Calculated properties

| Formula | Case | Theory | Remark | 0 K thermochemical threshold energy [eV] |
|---|---|---|---|---|
| gas-phase dissociative electron attachment e⁻ + YCl2(NMe2) → YCl2 + NMe2⁻ | - | B2GP-PLYP-D3(BJ)//ωB97X-D3(BJ) | not checked against measurements | 3.33 |
| the gas-phase dissociative ionization e⁻ + Cr(CO)5(N2) → Cr(CO)5 + N2⁺ + 2 e⁻ | - | B2GP-PLYP-D3(BJ)//ωB97X-D3(BJ) | this method's mean absolute error is over its lab check's limit | 16.67 |
| gas-phase dissociative ionization e⁻ + IrMe(CO)3 → Ir(CO)3⁺ + CH3 + 2 e⁻ | - | CCSD(T)//ωB97X-D3(BJ) | not checked against measurements | 10.46 |
| gas-phase ion-pair formation e⁻ + SnMe(NMe2)3 → SnMe(NMe2)2⁻ + NMe2⁺ (rearranged) + e⁻ | - | r2SCAN-D4//ωB97X-D3(BJ) | not checked against measurements | 6.27 |
| gas-phase ion-pair formation e⁻ + Se(NEtMe)2 → Se(NEtMe)⁻ + NEtMe⁺ (rearranged) + e⁻ | - | B2GP-PLYP-D3(BJ)//ωB97X-D3(BJ) | not checked against measurements | 5.52 |
| gas-phase dissociative ionization e⁻ + ZrCl2(NEtMe) → ZrCl(NEtMe)⁺ (rearranged) + Cl + 2 e⁻ | - | CCSD(T)//ωB97X-D3(BJ) | not checked against measurements | 11.25 |
| the gas-phase ion-pair formation e⁻ + Y(allyl)3 → Y(allyl)2⁺ + allyl⁻ + e⁻ | - | r2SCAN-D4//ωB97X-D3(BJ) | not checked against measurements | 7.71 |
| gas-phase dissociative electron attachment e⁻ + RuH(iPr-amd)(CO)2 → Ru(iPr-amd)(CO)2 + H⁻ | iPr-amd: N,N'-diisopropylacetamidinato | PBE0-D3(BJ)//ωB97X-D3(BJ) | not checked against measurements | 2.12 |
| gas-phase dissociative ionization e⁻ + P(NHMe)3 → P(NHMe)2⁺ + NHMe + 2 e⁻ | - | PBE0-D3(BJ)//ωB97X-D3(BJ) | not checked against measurements | 8.73 |
| gas-phase dissociative ionization e⁻ + MgCpCl → MgCp⁺ + Cl + 2 e⁻ | - | PBE0-D3(BJ)//ωB97X-D3(BJ) | not checked against measurements | 11.40 |
| gas-phase dissociative ionization e⁻ + Mg(OH)(hfac) → Mg(hfac)⁺ + OH + 2 e⁻ | hfac: hexafluoroacetylacetonato | PBE0-D3(BJ)//ωB97X-D3(BJ) | not checked against measurements | 11.42 |
| gas-phase dissociative ionization e⁻ + Ta(CH2SiMe3)Cl4 → Ta(CH2SiMe3)Cl3 + Cl⁺ + 2 e⁻ | - | PBE0-D3(BJ)//ωB97X-D3(BJ) | not checked against measurements | 16.89 |
| LaCl2(thf)⁺ + Cl dissociative-ionization channel of gas-phase LaCl3(thf) (one electron in, 2 electrons out) | thf: tetrahydrofuran | r2SCAN-D4//ωB97X-D3(BJ) | not checked against measurements | 10.45 |
| gas-phase dissociative ionization e⁻ + SiH2(NMe2)2 → SiH2(NMe2) + NMe2⁺ (rearranged) + 2 e⁻ | - | ωB97M-V//ωB97X-D3(BJ) | not checked against measurements | 9.75 |
| gas-phase dissociative ionization e⁻ + Te(NMe2) → Te + NMe2⁺ (rearranged) + 2 e⁻ | - | ωB97M-V//ωB97X-D3(BJ) | not checked against measurements | 7.59 |
| gas-phase ion-pair formation e⁻ + Co(C2Me2)(CO)2(NO) → Co(C2Me2)(CO)2⁺ + NO⁻ + e⁻ | C2Me2: 2-butyne | ωB97M-V//ωB97X-D3(BJ) | not checked against measurements; far from the other functionals; spin-contaminated | 7.23 |